Calculated properties

DFT-PBE run on KSn₂AsBr₂ (space group P6̄m2, hexagonal) finished: bulk modulus = 27 GPa
EAM (force field) run on Cu finished: bulk modulus = 138 GPa [lab value: bulk modulus = 131 GPa]
SevenNet-0 (machine-learned potential) run on InAlGaN₃ (space group Cc, monoclinic) finished: bulk modulus = 167 GPa
PBEsol+D3(BJ) run on Zn₂PBr (space group P3m1, trigonal) finished: bulk modulus = 47 GPa
DFT-PBEsol run on VSnH (space group P6̄m2, hexagonal) finished: bulk modulus = 135 GPa
DFT-PBEsol run on La₂NbCrGe₆ (space group P3̄m1, trigonal) finished: bulk modulus = 105 GPa
DFT-PBEsol run on WZ AlAs finished: bulk modulus = 72 GPa [lab value: AlAs (zincblende, F-43m): bulk modulus = 77 GPa]
MACE-MPA-0 (machine-learned potential) run on Zr3HfCr2N6 (space group P-62m) finished: bulk modulus = 182 GPa